{"compound": "Nb2Se3Te", "system": "sheet, +2% biaxial strain in its plane", "method": "DFT (PBE)", "average nearest-neighbor distance ⟨d_NN⟩ [Å]": 2.652, "thickness excluding van der Waals radii [Å]": 3.539, "shortest Se nearest-neighbour distance [Å]": 2.607, "longest Se bond length in the first coordination shell [Å]": 2.650}